Calculated properties

formula	symmetry	theory	ΔH_f [eV/atom]
monoclinic Tl2Ti2O7	#12	DFT (PBEsol)	-2.00
tetragonal La5Ag4Al	#123	PET-OMAD-S (machine-learned potential)	-0.35